clean (0001) facet of Ru, reaction CF3C2H4SH → C3H4F3S* + H* (by C-H scission), surface cell area 1.01 nm², p = 10 Pa by transition-state theory on rev-vdW-DF2//r²SCAN+rVV10 (remark: this method missed its lab check on sticking probabilities; assumes that the H is carried off; with estimated vibrations) -> log10 of the site-normalized net reaction rate in s⁻¹ at 150 °C, with competing channels neglected 4.3, log10 of the site-normalized net reaction rate in s⁻¹ at 250 °C, with competing channels neglected 4.3, log10 of the site-normalized net reaction rate in s⁻¹ at 350 °C, with competing channels neglected 4.3, log10 of the site-normalized net reaction rate in s⁻¹ at 450 °C, with competing channels neglected 4.2
cubic TaC (space group Fm3̄m), randomly distributed substitutional O on C sites, defect-to-lattice-site ratio 5.8:100, corresponding to 12% of the carbon positions by r²SCAN on PBEsol geometries -> approximate percentage of the projected density of states at E_F on Ta atoms 86 %, approximate percentage of the projected density of states at E_F on C atoms 11 %, approximate percentage of the projected density of states at E_F on O atoms 2 %
4H-SiC (space group P63mc), interstitial Co, net spin 1 μB at charge 0 and 0 μB at charge -1 by HSE06 (remark: one charge is never the lowest (negative U); such barriers missed their lab check, and real ones can be far lower) -> electron capture barrier E_b (classical, CCD, initial charge state q = 0) 0.51 eV, Marcus-theory energy barrier to electron capture, initial charge 0 0.42 eV, Marcus-theory energy barrier to hole capture, initial charge -1 2.12 eV
Cr-substituted m-phase Hf₀.₅Zr₀.₅O₂ (P21/c) with a Cr cation fraction of 18.8% and a compensating O-vacancy fraction of 4.69%, zero pressure, one Hf₁₃Zr₁₃Cr₆O₆₁ SQS by r²SCAN -> average clamped static dielectric constant 18.3, lowest principal static dielectric constant at constant strain 16.3, middle eigenvalue of the static dielectric tensor at fixed strain 19.1, ε_max^S (static, largest principal value) 19.6